- C12H10Br2O6 in P21/c: hybrid DFT (HSE06) calculated least direct gap 2.80 eV, calculated band gap with spin-orbit coupling 2.80 eV
- C₁₃H₁₂Br₂N₂OZn in P1̄: hybrid DFT (HSE06) calculated least direct gap 3.27 eV, calculated band gap with spin-orbit coupling 3.25 eV
- K2CaZnP2 in Ibam: hybrid DFT (HSE06) calculated least direct gap 2.33 eV, calculated band gap with spin-orbit coupling 1.97 eV
- Li3MnV(P2O7)2 in P1: hybrid DFT (HSE06) calculated least direct gap 3.31 eV
- C₁₆H₁₇ClO₂Sn in Cc: r2SCAN+rVV10 calculated least direct gap 4.66 eV, calculated band gap with spin-orbit coupling 4.64 eV
- BiY₃O₃ in C2/m: GW (G0W0@r2SCAN) calculated least direct gap 1.50 eV, quasiparticle weight at valence top 0.78, quasiparticle weight at conduction bottom 0.77, calculated band gap with spin-orbit coupling 1.02 eV, calculated least direct gap with spin-orbit coupling 1.52 eV
- In(SeO3)Cl in Pbca: hybrid DFT (HSE06) calculated least direct gap 5.01 eV, calculated band gap with spin-orbit coupling 5.01 eV
- Li₃RbTe₂ in C2/m: r2SCAN+rVV10 calculated least direct gap 3.03 eV, calculated band gap with spin-orbit coupling 2.73 eV
- cubic PbTiO3 in Pm-3m: hybrid DFT (HSE06) calculated least direct gap 2.75 eV, calculated band gap with spin-orbit coupling 2.69 eV, calculated least direct gap with spin-orbit coupling 2.72 eV
- NaCs₅Br₆ in C2/m: r2SCAN+rVV10 calculated least direct gap 4.68 eV
- ZnAgNaCl₄ in Imma: hybrid DFT (HSE06) calculated least direct gap 3.85 eV, calculated band gap with spin-orbit coupling 3.83 eV
- Ag₃PF₆Cl₂ in C2/m: hybrid DFT (HSE06) calculated least direct gap 3.69 eV, calculated band gap with spin-orbit coupling 3.60 eV
- TiC2N6H12F6 in C2/m: r2SCAN+rVV10 calculated least direct gap 3.14 eV
- CdSeO₃ (cadmium selenite) in Pnma: hybrid DFT (HSE06) calculated least direct gap 4.84 eV, calculated band gap with spin-orbit coupling 4.69 eV
- HgTl₆Br₈ in R3̄: hybrid DFT (HSE06) calculated least direct gap 2.81 eV, calculated band gap with spin-orbit coupling 2.55 eV, calculated least direct gap with spin-orbit coupling 2.73 eV
- Zr₂ZnCaN₄ in Cmcm: hybrid DFT (HSE06) calculated least direct gap 1.68 eV, calculated band gap with spin-orbit coupling 1.43 eV
- C32H26CoF6N2O6 in P-1: hybrid DFT (HSE06) calculated least direct gap 3.29 eV
- AlGaAg₂S₄ in I4̄: hybrid DFT (HSE06) calculated least direct gap 2.71 eV, calculated band gap with spin-orbit coupling 2.69 eV
- GaTcLi₂H₆ in Cm: hybrid DFT (HSE06) calculated least direct gap 3.74 eV, calculated band gap with spin-orbit coupling 3.07 eV
- SrVF7 in P21/m: DFT (r2SCAN) calculated least direct gap 2.68 eV
- FeNa₅O₄ in Pbca: r2SCAN+U calculated least direct gap 2.56 eV
- YAsSe₄ in P1̄: hybrid DFT (HSE06) calculated least direct gap 1.39 eV, calculated band gap with spin-orbit coupling 1.32 eV
- C₆H₈B₂O₄ in P1̄: hybrid DFT (HSE06) calculated least direct gap 4.19 eV, calculated band gap with spin-orbit coupling 4.00 eV
- CrMn₂CuO₆ in P1: r2SCAN+U calculated least direct gap 0.37 eV